AsHgK in P6₃/mmc / HSEsol / formation energy: -0.43 eV per atom
GdKTe₂ in R3̄m / r²SCAN / shear modulus: 18.5 GPa / Young's modulus: 46 GPa